Formula	Symmetry	Method	Result
double perovskite Ba2O6SbY	-	PBE	net magnetic moment μ 0.0 Bohr magnetons per atom
Be3OF4	Ima2	r²SCAN	net magnetic moment μ 0.0 Bohr magnetons per atom
Al2CeTc	Cmcm	PBE	formation enthalpy -0.5 eV per atom
AgBr5Na4	R-3m	optB86b-vdW	net magnetic moment μ 0.0 Bohr magnetons per atom
Ba2SeF2	P-3m1	HSE06	calculated VBM–CBM gap 4.0 eV
MgGeF6	Fm-3m	r²SCAN	density ρ 3.28 g/cm^3; energy above the lowest-energy combination of other phases 14 meV per atom; cohesion energy 4.48 eV per atom
Na2LuYO4	C2/c	HSE06	calculated VBM–CBM gap 5.7 eV
BeCl4Cs2	P21/m	HSE06	calculated VBM–CBM gap 6.6 eV